First-principles data

| Formula | Symmetry | Case | Functional | Remark | Result | lab value |
|---|---|---|---|---|---|---|
| La₂Ni₃IrSn₄ | P4mm | - | r2SCAN meta-GGA | - | crystal density 8.94 g/cm3; energy relative to competing phases 17 meV per atom; cohesive energy 4.79 eV per atom; density of states at the Fermi level 0.60 per eV per atom | - |
| Zr3O | R-3c | (11-26) surface | r2SCAN meta-GGA | - | surface energy γ 2.0 J/m^2 | - |
| Y2InSe | R-3m | - | r2SCAN+rVV10 | - | magnetization M 0.0 μB/atom | - |
| ordered Mg₀.₂₅Hg₀.₇₅S | P-43m | - | r2SCAN+rVV10 | - | computed smallest direct gap 0.76 eV | - |
| Ti₂Mn₃Si (10-11) surface | P6₃/mmc | - | r2SCAN meta-GGA | - | surface energy γ 2.4 J/m^2 | - |
| SrCa₃Ti₄O₁₂ | Pm | - | the study of doping limits (r2SCAN, against HSE06's band edges) | - | n-type Fermi-level pinning position below the conduction band edge -0.93 eV; p-type pinning energy relative to the VBM 1.35 eV | - |
| BiScO₄ | Cmmm | - | r2SCAN meta-GGA | - | computed band gap 0.7 eV | - |
| LuTe₃ | Cmcm | - | r2SCAN+rVV10 | - | G 25 GPa; elastic modulus 63 GPa | - |
| SrAg₂Au₄ (211) surface | I4/mmm | - | r2SCAN meta-GGA | - | surface energy γ 0.8 J/m^2 | - |
| zinc-blende MgSe | F-43m | - | HISS | - | band gap calculated with HISS 4.15 eV; computed HISS minimum direct gap minus fundamental gap 0.00 eV | band gap = 4.05 eV (zinc blende, 300 K) |
| Nd3SbSe2 | Immm | (010) surface | r2SCAN meta-GGA | on (010), N next to Nd, H to Nd and Sb | energy barrier for NH₃ dissociation from the molecularly adsorbed state (r²SCAN) 1.70 eV; r²SCAN barrier height Eb for dissociative chemisorption of gaseous NH₃ 0.82 eV; TS energy for NH₃ bond scission calculated with the r2SCAN meta-GGA 0.815 eV | - |
| Ba₅Co₄MnO₁₄ (001) surface | P2₁ | - | r2SCAN+U | - | surface energy γ 0.8 J/m^2 | - |